According to r2SCAN+rVV10, a (1 1 0) slab of tetragonal ordered CdTe0.25Se0.5S0.25 (I-42m, tetragonal) (outermost layer Cd2TeS, subsurface Cd, from the bulk band edges) has an E_vac − E_CBM of 4.81 eV.
According to r²SCAN, a (1 0 1) slab of orthorhombic magnesium tetraboride (Pnma, orthorhombic) (outermost layer 2 B, subsurface B) has a surface energy γ of 2.22 J/m^2.